PBEsol+D3 run on InAl4As3Sb2 (Imm2, No. 44), (010) facet, 8.4 Å film finished: ionization potential = 4.8 eV
SOGGA run on PdSe6I2, ultrathin sheet finished: ionization potential = 5.4 eV
r2SCAN+D3(BJ)-ATM run on BaGeAs2 (I-42d), (110) surface, 7.9 Å film finished: ionization potential = 4.1 eV
MS2 run on MgPbSSe (P-6m2), (11-20) surface, 9.9 Å film finished: ionization potential = 5.2 eV
r2SCAN run on Y2PbTe4 (C2/m, No. 12), (001) facet, 6.8 Å film finished: ionization potential = 5.7 eV
HISS+SOC run on GaAlP2 (R-3m, No. 166), (11-20) facet, 3.8 Å film finished: ionization potential = 5.7 eV
WC run on Ba2MgF6 (I4/mmm, No. 139), (100) facet, 6.0 Å film finished: ionization potential = 7.4 eV
HISS run on tetragonal scheelite BiVO4 (I41/a), (101) surface, 4.7 Å film finished: ionization potential = 8.0 eV
r2SCAN run on Tl2RuCl2Br4 (C2/m, No. 12), (110) facet, 11.3 Å film finished: ionization potential = 6.1 eV
HSEsol run on CaHgI2 (R-3m, No. 166), (11-20) facet, 11.0 Å film finished: ionization potential = 6.1 eV
r2SCAN run on KLiCu2Cl4 (I222, No. 23), (001) facet, 12.0 Å film finished: ionization potential = 5.4 eV
r2SCAN run on YI3, Hf substituting for Y in a sheet, 1 in 8 finished: ionization potential = 4.2 eV
LDA run on RbAgInCl6 (C2, No. 5), (100) facet, 13.8 Å film finished: ionization potential = 6.4 eV
LDA run on MgTl2SiTe4 (I-42m), (100) surface, 4.2 Å film finished: ionization potential = 5.5 eV
LDA run on KZrF5 (Immm), (100) surface, 10.4 Å film finished: ionization potential = 8.2 eV
rev-vdW-DF2 run on WSSe (Pnnm), sheet, 2 layers finished: ionization potential = 5.3 eV
r2SCAN run on Sr2MgSb2 (Cmc21), (110) surface, 9.2 Å film finished: ionization potential = 3.2 eV
HSE06+D3(BJ) run on ScSiSe3 (R-3), sheet, 1 layer finished: ionization potential = 6.8 eV
LDA run on TiMoS4 (Cm, No. 8), ultrathin sheet, 1 layer finished: ionization potential = 6.4 eV
AM05 run on rutile MgF2 (P42/mnm, No. 136), (110) facet, 9.8 Å film finished: ionization potential = 8.4 eV
LDA run on Pb3SnSe4 (C2/m), (010) surface, 4.3 Å film finished: ionization potential = 4.9 eV
HSE06 run on Ge2STe (Pmc21), sheet, 4 layers (remark: doubtful) finished: ionization potential = 4.1 eV
EV93 run on BaZnSe2 (P42/m), (101) surface, 8.5 Å film finished: ionization potential = 5.1 eV
r2SCAN+D3(BJ) run on ScBiO3 (Pnma, No. 62), (100) facet, 11.7 Å film finished: ionization potential = 5.7 eV
r2SCAN+D3(BJ) run on Cs3AuGe4 (Pmmn), (100) surface, 7.1 Å film finished: ionization potential = 2.3 eV
r2SCAN+rVV10 run on Ba2HfS2Se2 (I4/mmm, No. 139), (001) facet, 16.2 Å film finished: ionization potential = 4.9 eV
vdW-DF-cx run on Hf3TiS3Se5 (Pm, No. 6), ultrathin sheet, 1 layer finished: ionization potential = 5.7 eV
r2SCAN+rVV10 run on WMoS3Te (Pm), sheet, 2 layers finished: ionization potential = 6.0 eV
HSE06 run on InAl2P2Sb (P3m1, No. 156), (11-20) facet, 4.1 Å film finished: ionization potential = 6.0 eV
LDA run on YAgSSe (P21, No. 4), (100) facet, 12.5 Å film finished: ionization potential = 5.5 eV
PBEsol run on Hf3N4 (C2/m, No. 12), (001) facet, 10.8 Å film finished: ionization potential = 5.3 eV
HISS run on CsHgBrI2 (P21/m), (110) surface, 10.2 Å film finished: ionization potential = 7.4 eV